HSE06 run on RbAgAu2S2 in C2/m, #12 finished: calculated band gap = 2.20 eV